Within r2SCAN+rVV10, 2,2,6,6-tetramethyl-3,5-heptanedione (enol) adsorbed on α-cristobalite SiO2(101) with 4.9 single silanols per nm² (adsorbed as the whole molecule, 0.61 per square nanometre) is found to have a d_min(H···O) for O-H···O hydrogen bonds donated by the surface of 1.68 Å and a largest change in C–O bond distance upon adsorption of 0.013 Å.
octafluorocyclobutane adsorbed on TiN(111), with a full layer of O in the places of the next N, and H on one O in three (adsorbed as the whole molecule, 1.08 per square nanometre) was studied in r2SCAN+rVV10 (remark: an idealized termination), where its shortest O-H···F hydrogen bond length, from surface H to acceptor F equals 2.17 Å.
Within r2SCAN+rVV10, hydroxylated α-Al2O3(0001) (15.3 bridging OH per nm²) with adsorbed NH2 (adsorbed as the whole molecule, 0.73 per square nanometre) is found to have a N-H(ads)···O hydrogen bond length (shortest, H···O) of 1.95 Å and a largest change in N–H bond distance upon adsorption of 0.009 Å.
SiMe3(OEt) adsorbed on Si(100)-(2×1), with one OH and one H on each dimer, and every OH on the same side of the row (adsorbed as the whole molecule, 0.85 per square nanometre) was studied in r2SCAN+rVV10, where its d_min(H···O) for O-H···O hydrogen bonds donated by the surface equals 1.76 Å, its largest change in Si–O bond distance upon adsorption equals 0.037 Å, its largest change in C–O bond distance upon adsorption equals 0.023 Å and its largest change in Si–C bond distance upon adsorption equals -0.016 Å.